Simulation summary

## oxidative addition reaction Co(CH₂CHCH₂)(CO)₂ + CH₄ → CoH(CH₂CHCH₂)(CH₃)(CO)₂ in the gas phase
ωB97M-V//ωB97X-D3(BJ) results
remark: this method missed its lab check on activation energies
ΔH‡(298 K) relative to separated reactants on the singlet surface: 120.2 kJ mol⁻¹

## reaction MoBr₄(g) + SiH₃N(CH₃)₂(g) → Mo(N(CH₃)₂)Br₃(g) + SiH₃Br(g) (ligand exchange)
PW6B95-D3(BJ)//ωB97X-D3(BJ) results
remark: not checked against measurements; a lower saddle may exist
enthalpy barrier at 298 K with respect to the free reactants on the triplet potential energy surface: -1.2 kJ mol⁻¹

## gas-phase conversion of WOCl₃F to WOCl₄ via protonolysis by HCl with release of HF
r²SCAN-D4//ωB97X-D3(BJ) results
remark: the same calculation in ωB97M-V missed its lab check on activation energies
ΔH‡(298 K) relative to separated reactants on the singlet surface: 35.9 kJ mol⁻¹

## gas-phase abstraction by CF₃ from Al(CH₃CH(CH₃)O)(CH₃)₂, giving Al(CH₃C(CH₃)O)(CH₃)₂ + CHF₃
ωB97M-V//ωB97X-D3(BJ) results
remark: this method missed its lab check on activation energies
enthalpy barrier at 298 K with respect to the free reactants on the doublet potential energy surface: 0.6 kJ mol⁻¹

## the gas-phase protolysis MoH2(EtCp)2 + HCl → MoH2(EtCp)Cl + EtCpH, EtCpH: 1-ethylcyclopentadiene
PBE0-D3(BJ)//ωB97X-D3(BJ) results
remark: the same calculation in ωB97M-V missed its lab check on activation energies; the saddle lies below the separated products
ΔH‡(298 K) relative to separated reactants on the singlet surface: 92.8 kJ mol⁻¹

## gas-phase conversion of PtF₆ to Pt(NH₂NH)F₅ via protonolysis by N₂H₄ with release of HF
PW6B95-D3(BJ)//ωB97X-D3(BJ) results
remark: the same calculation in ωB97M-V missed its lab check on activation energies; strong spin-orbit coupling is left out
enthalpy barrier at 298 K with respect to the free reactants on the triplet potential energy surface: -191.2 kJ mol⁻¹

## gas-phase formation of SiH₂(OCH₃)₂ and AlH₂(CH₃O) from SiH(OCH₃)₃ and AlH₃ via ligand exchange
r²SCAN-D4//ωB97X-D3(BJ) results
remark: not checked against measurements; the saddle lies below the separated products
ΔH‡(298 K) relative to separated reactants on the singlet surface: -49.0 kJ mol⁻¹

## gas-phase oxidative-addition reaction [Ir(acac)(CO)₂] + PH₃ → [IrH(acac)(PH₂)(CO)₂], acac: acetylacetonate
r²SCAN-D4//ωB97X-D3(BJ) results
remark: the same calculation in ωB97M-V missed its lab check on activation energies
ΔH‡(298 K) relative to separated reactants on the singlet surface: 74.2 kJ mol⁻¹